{"formula": "cubic AlAs", "sg": "F-43m", "case": "1/2[1-10](111) slip, shuffle plane, 2% in-plane biaxial tension", "xc": "PBEsol on r²SCAN geometries", "remark": "not checked against measurements", "unstable stacking energy, atoms relaxed only perpendicular to the fault plane [mJ/m²]": 1090}
{"formula": "NH₂/NH-terminated amorphous Si₃N₄ (4.3 NH₂/nm², 4.3 NH/nm²)", "case": "reaction Ru(tmm)(CO)3 → Ru(tmm)(CO)2* + CO (Ru(tmm)(CO)3 = tricarbonyl(trimethylenemethane)ruthenium) at a full inhibitor layer of trichloro(propyl)silane (bound by Si(nPr)Cl3 + H* → SiC3H7Cl2* + HCl; 2.6 per nm²), less one molecule per cell,, 1.16 nm² supercell, gas pressure 10 Pa", "xc": "transition-state theory on ωB97M-V//r²SCAN+rVV10", "remark": "not checked against measurements; an unconfirmed saddle; its edge-sharing tetrahedra may be unusually reactive; one patch of a glass that a learned potential made; the slab has a lower form; with estimated vibrations", "Arrhenius activation energy of the surface reaction starting from the adsorbed state at 250 °C [eV]": 1.81, "log10 of the forward rate constant from the adsorbed state (s⁻¹) at 250 °C": -4.0, "log10 of the back-reaction rate constant in s⁻¹ at 250 °C": 10.2, "log10 of the fraction of impinging molecules that react at 250 °C": -17.2}
{"formula": "rearranged TaH₂Cl₃⁺ → TaH₂Cl₂ + Cl⁺ (gas phase)", "xc": "ωB97M-V//ωB97X-D3(BJ)", "remark": "not checked against measurements", "energy change on dissociation at 0 K [eV]": 8.61}
{"formula": "PdCd", "sg": "P4/mmm", "case": "r2SCAN structure", "xc": "r²SCAN + Boltzmann transport with a constant mean free path", "remark": "not checked against measurements", "transverse ordinary magnetoresistance Δρ/ρ_0 (three-axis mean, B × mean free path = 100 T·nm) [%]": 0.84, "transverse ordinary magnetoresistance Δρ/ρ_0 (three-axis mean, B × mean free path = 1000 T·nm) [%]": 22, "longitudinal orbital magnetoresistance Δρ/ρ at Bℓ = 100 T nm, averaged over three axes [%]": 0.14, "longitudinal orbital magnetoresistance Δρ/ρ at Bℓ = 1000 T nm, averaged over three axes [%]": 3.0}
{"formula": "m-HfO₂", "case": "Fe interstitial (Feᵢ)", "xc": "hybrid DFT (HSE06)", "remark": "a lower state may be missing; a charge may not be stable; the carriers may be the host's own; this method missed its lab check", "maximum stable charge state [e]": 4}
{"formula": "amorphous ternary oxide containing indium and zinc in a mole ratio of 1 to 1", "case": "mean spectrum of 8 random O atoms, non-defective cell, melt-quench realization 2, spectrum broadened by 1 eV, photon energies calibrated using the experimental ZnO peak", "xc": "r²SCAN with a full core hole", "remark": "not checked against measurements; a learned potential made the glass", "σ_peak (O K-edge absorption, 1st of 2 peaks) [Mb]": 0.87, "σ_peak (O K-edge, 2nd of 2 peaks) [Mb]": 0.79}
{"formula": "SiF₂CH₃* on the Si-terminated RhSi(011) surface (MnP structure type, axes b < a < c)", "xc": "rev-vdW-DF2", "sum of net atomic Bader charges over the adsorbate [e]": -0.04, "ΔΦ_ads at an area of 1.58 nm² per adsorbate [eV]": -0.17, "ω_max of the adsorbate (harmonic) [cm⁻¹]": 3027}
{"formula": "α-quartz SiO₂", "case": "pair made of a H interstitial and Sn on the Si site (Hᵢ–Sn_Si), charge 0, spin 1/2, about C1 symmetry, nucleus: O with 1 Si at 1.60 Å and 1 Sn at 2.01 Å, 2.01 Å from the atom with the most spin", "xc": "hybrid DFT (HSE06)", "smallest-magnitude principal value of the ¹⁷O hyperfine tensor [MHz]": -51.6, "¹⁷O HFC principal value A_ii (second largest in magnitude) [MHz]": -52.2, "¹⁷O HFC principal value A_ii (greatest in magnitude) [MHz]": -119, "core-polarization contribution to the ¹⁷O isotropic hyperfine coupling constant [MHz]": 17.6}
{"formula": "amorphous ternary oxide containing indium and gallium in a mole ratio of 3 to 1", "case": "O atom (bonded to 2 In and 1 Ga; to 3 In and 1 Ga without the defect; 3.43 Å from the defect) at interstitial H (charge -1; as H on metal; nearest metals In at 1.8 Å, In at 2.0 Å, Ga at 2.4 Å, In at 2.9 Å and In at 3.5 Å)", "xc": "LAK on r²SCAN geometries", "remark": "such values missed their lab check; a learned potential made the glass; usually not the lowest form at this charge; includes a lasting rearrangement of the glass", "¹⁷O quadrupolar coupling constant C_Q [MHz]": 3.46}
{"formula": "amorphous ternary oxide containing indium and zinc in a mole ratio of 1 to 2", "case": "Zn atom (neighbours O at 1.98, 1.99, 2.03, 2.07 and 2.20 Å; nearest metal Zn at 2.78 Å; 4.38 Å from the defect) at interstitial H (charge 0; as H on metal; nearest metals Zn at 1.7 Å, Zn at 1.8 Å, Zn at 2.5 Å, Zn at 3.1 Å and In at 3.3 Å)", "xc": "HSE06 on r²SCAN geometries", "remark": "a learned potential made the glass; the structure isn't a minimum in HSE06; this form is never the stable one in HSE06", "N_s↑ − N_s↓ in the atom's PAW sphere [electrons]": -0.003, "p-orbital spin population in the atom's PAW sphere [electrons]": 0.004, "d spin density integrated over the atom's PAW sphere [electrons]": 0.017}
{"formula": "C at an interstitial site near the interface between (11-20)-oriented 4H-SiC and its SiO₂ overlayer", "case": "a-SiO₂, distance to interface 1 = 0.9 Å, q = +2: bonds to 1 C + 2 Si, q = -2: bonds to 1 C + 2 Si", "xc": "hybrid DFT (HSE06)", "remark": "one site in one model; includes a wider rearrangement of the stack; the defect moves or rebonds away from this site; this method missed its lab check; includes rebonding", "fixed-geometry 0 → -1 level above the valence-band edge of 4H-SiC [eV]": 3.56, "E_rel (q: 0 → -1, after the vertical transition) [eV]": 1.14, "fixed-geometry -1 → 0 level above the valence-band edge of 4H-SiC [eV]": 0.28, "E_rel (q: -1 → 0, after the vertical transition) [eV]": 2.15, "total mass-weighted displacement, 0/-1 [amu^½ Å]": 11.9}
{"formula": "reaction of [Ru(C₂H₄NO₂)(H₂O)₄]²⁺ with C₂H₄NO₂⁻ in water to give [Ru(C₂H₄NO₂)₂(H₂O)₂]⁺ and 2 H₂O", "case": "ligand, in any protonation state: glycinate", "xc": "PBE0-D3(BJ)/SMD//B3LYP-D4 with no outer waters", "remark": "the same calculation in ωB97M-V/SMD missed its lab check; the method's mean absolute error on like measurements is 8.8 log units", "lg K for complex formation at 25 °C": 23.9}
{"formula": "polar orthorhombic (Pca21) ZrO2 with Mg on 3.12% of the cation sites and compensating vacancies on 1.56% of the O sites", "case": "(001) film at -1% biaxial strain, one quasi-random Zr31MgO63 cell, single domain, axis 1 the long one and 3 along the polarization as counted from fluorite", "xc": "DFT (r2SCAN)", "remark": "not checked against measurements", "d33,f along the film normal [pm/V]": -2.38}
{"formula": "rutile SnO₂", "case": "pair made of a H interstitial and Ga on the Sn site (Hᵢ–Ga_Sn), q = 0", "xc": "DFT (r2SCAN)", "remark": "such values missed their lab check", "O 1s E_B(defective) − E_B(pristine) in the initial-state picture for an atom 1.3 Å from the defect centre [eV]": 1.39, "O 1s binding-energy shift from the defect-free crystal in the initial-state approximation (average of 2 atoms 1.9 Å from the defect center) [eV]": -0.35, "O 1s binding-energy shift from the defect-free crystal in the initial-state approximation (average of 2 atoms 2.5 Å from the defect center) [eV]": -0.30, "O 1s E_B(defective) − E_B(pristine) in the initial-state picture for an atom 2.8 Å from the defect centre [eV]": 0.08, "O 1s E_B(defective) − E_B(pristine) in the initial-state picture for an atom 2.9 Å from the defect centre [eV]": -0.24, "O 1s binding-energy shift from the defect-free crystal in the initial-state approximation (average of 2 atoms 3.4 Å from the defect center) [eV]": 0.10}
{"formula": "elementary step cyclo[CH₂CH₂CH₂CHCH]* → cyclo[CH₂CH₂CHCHCH]* + H* on the W(110) surface", "xc": "optB88-vdW//rev-vdW-DF2", "remark": "not checked against measurements", "reaction energy with each species adsorbed separately [eV]": -0.21}
{"formula": "diamond(111), with one H on each top C atom", "case": "reaction C-H* + SiMe3(NMe2) → C-SiMe3* + HNMe2 (ligand exchange on a hydrogen-ended surface), 0.88 nm² cell", "xc": "r²SCAN+rVV10", "ZPE shift of the initial-state adsorption energy (before reaction) [eV]": 0.00, "ZPE contribution to the overall reaction energy, with reactants and products both at infinite separation [eV]": -0.03}
{"formula": "freestanding (101)-oriented tetragonal Hf₀.₅Zr₀.₅O₂ (P42/nmc) thin film with a thickness of 5 cation layers", "case": "indices based on a 3.6 × 3.6 × 5.2 Å unit cell, alternating Hf/Zr layers, 4 extra O (peroxo) per 45 Å² on each side", "xc": "r²SCAN+rVV10", "remark": "not checked against measurements; it may have no barrier to the lower form; only metastable", "mean bond length of peroxide O bound to 3 cations (at the face with the lower vacuum level) [Å]": 2.18, "mean Bader charge of peroxide O bound to 3 cations (at the face with the lower vacuum level) [e]": -0.79}
{"formula": "HCHO* → CH₂* + O* on N/Ti-terminated TiN(100)", "xc": "RPBE//rev-vdW-DF2", "remark": "not checked against measurements", "reaction energy with each species adsorbed separately [eV]": 0.17}
{"formula": "amorphous indium gallium zinc oxide with an atomic ratio of In:Ga:Zn = 2:1:2", "case": "Zn atom (neighbours O at 1.90, 2.01 and 2.03 Å; H at 1.57 Å; nearest metal Zn at 2.79 Å; 1.57 Å from the defect) at an O vacancy holding one H (charge -1; as H on metal; the missing O was bonded to 1 In, 1 Ga and 2 Zn; nearest metals Ga at 1.5 Å, In at 1.9 Å, Zn at 2.2 Å, In at 3.0 Å and In at 3.6 Å)", "xc": "r²SCAN ΔSCF", "remark": "not checked against measurements; a learned potential made the glass; metals trap two of the electrons, and in HSE06 such forms are almost never as stable as charge +1; without the cell's charged background, about 0.2 eV higher per unit of positive charge", "E_B(Zn 2p) − ⟨E_B(Zn 2p, defect-free film)⟩ [eV]": 0.20}
{"formula": "Ge(110) with adsorbed H covering the rest of the surface", "case": "band of the Ge-H stretch of GeH bonded to three Ge (mixed with the Si-H stretch of SiH bonded to Ge; one mode per cell) at the reacting site after the step SiH3* → SiH* + H2(g) (at two bonded surface atoms (Ge-SiH3 and Ge-H)), in-plane cell area of 1.4 nm²", "xc": "rev-vdW-DF2", "remark": "the product may have lower forms", "wave number (harmonic) [cm⁻¹]": 2002}
{"formula": "ZrO₂:(Gd,Ta) in the polar Pca2₁ phase, on 6.25% and 6.25% of cation sites respectively", "case": "stress-free, Zr₂₈Gd₂Ta₂O₆₄ SQS supercell, one configuration", "xc": "r²SCAN+rVV10", "remark": "not checked against measurements", "lattice constant a [Å]": 5.279, "lattice constant b [Å]": 5.075, "c-axis lattice parameter [Å]": 5.096}
{"formula": "low-density a-InGaZnO₄ model with ρ = 4.75 g·cm⁻³", "case": "O vacancy (charge +1; the missing O was bonded to 2 In and 1 Ga; nearest metals Ga at 1.7 Å, In at 2.0 Å, In at 2.3 Å, Ga at 3.3 Å and Zn at 3.8 Å)", "xc": "LAK on r²SCAN geometries", "remark": "not checked against measurements; a learned potential made the glass; this form is never the stable one in HSE06", "standard deviation σ of the entire In, Ga and H hyperfine pattern in ESR [mT]": 115.0, "rms width of the whole ESR spectrum from In, Ga and H hyperfine coupling with the dominant nucleus omitted [mT]": 37.7, "normalized participation ratio of the spin density (~170-atom cell)": 0.067}
{"formula": "In₂O₃ in the amorphous phase", "case": "O atom (bonded to 3 In at 2.03 to 2.16 Å), melt-quench model no. 4, without defects", "xc": "DFT (r2SCAN)", "remark": "such values missed their lab check; a learned potential made the glass", "¹⁷O quadrupolar coupling constant C_Q [MHz]": 4.81, "asymmetry η_Q of the quadrupole coupling tensor": 0.82}
{"formula": "monoclinic ZrO₂ of space group P21/c doped with Al at a 3.12% cation-site fraction and F at a 1.56% anion-site fraction", "case": "stress-free, Zr₃₁AlO₆₃F SQS supercell, one configuration", "xc": "DFT (PBEsol)", "remark": "not checked against measurements", "theoretical energy gap (counting any defect levels) [eV]": 3.62}
{"formula": "the transition state for diffusion of C into the Ru(10-10) surface", "case": "1.4 C atoms/nm², between its most stable site on the surface and that up to 2.15 Å deep", "xc": "rev-vdW-DF2", "C height above the topmost atoms of the clean surface [Å]": 0.13, "distance between C and the closest Ru atom [Å]": 1.84, "net Bader charge of C [e]": -0.58}
{"formula": "C₂H₂ surface species on an Al₃Ti(110) slab with aluminum termination", "xc": "r²SCAN+rVV10//rev-vdW-DF2", "remark": "the same calculation in rev-vdW-DF2 missed its lab check", "adsorption energy ΔE_ads (exothermic negative) [eV]": -2.40, "ΔE_form (ref. CH₄(g) and H₂(g)) [eV]": 2.51}
{"formula": "P–Cl pair (neutral atoms, isolated)", "case": "lowest-energy state found, zero impact parameter, as a function of c.m. collision energy", "xc": "scalar-relativistic r²SCAN", "remark": "not checked against measurements", "closest-approach distance at 1 eV [Å]": 1.551, "closest-approach distance at 3 eV [Å]": 1.492, "closest-approach distance at 10 eV [Å]": 1.362, "closest-approach distance at 30 eV [Å]": 1.182, "closest-approach distance at 100 eV [Å]": 0.925, "closest-approach distance at 300 eV [Å]": 0.651}
{"formula": "monoclinic Ga₂O₃", "case": "Hg on the Ga site (Hg_Ga), Ga sublattice position coordinated by 6 O atoms, mean separation 2.00 Å, total spin magnetization 1 μB (charge state 0), 0 μB (charge state -1)", "xc": "DFT (r2SCAN)", "remark": "the host also self-traps holes; such barriers missed their lab check, and real ones can be far lower", "Marcus-theory energy barrier to hole capture, initial charge -1 [eV]": 0.01}
{"formula": "brookite TiO₂(100) (Pbca, free-standing slab, 5 cation layers)", "case": "indexed with a = 9.2 Å, b = 5.4 Å, c = 5.1 Å, no adsorbates", "xc": "r²SCAN+rVV10", "remark": "not checked against measurements; the k-mesh can miss a band edge", "ionization energy of the surface with the higher vacuum level [eV]": 8.21, "ionisation potential referenced to the lower of the two faces' vacuum levels [eV]": 8.05, "EA (higher-vacuum-level surface) [eV]": 5.52, "depth of the conduction band minimum below the lower of the two surface vacuum levels [eV]": 5.36, "theoretical energy gap (counting any surface states) [eV]": 2.69}
{"formula": "zinc-blende AlSb", "case": "Be on the Al site (Be_Al), q = -1", "xc": "HSE06 (partly with r²SCAN force constants) + T-matrix", "remark": "not checked against measurements; the defect's scattering is probably a little low; a weak resonance can come from the cell's size", "resonance frequency for phonon scattering [THz]": 3.2}
{"formula": "rock salt Al0.75Sc0.25N with Ga on 33.3% of the cation sites", "case": "stress-free, one quasi-random Al20Ga16Sc12N48 cell", "xc": "DFT (LDA)", "remark": "the same calculation in r2SCAN+rVV10 missed its lab check", "ΔE relative to wurtzite [meV per formula unit]": 242.2}
{"formula": "N–Ge pair (neutral atoms, isolated)", "case": "lowest-lying state found, measured from the free-atom dissociation limit", "xc": "scalar-relativistic Hartree-Fock", "remark": "not checked against measurements", "interaction energy at a separation of 1.5 Å [eV]": 0.564}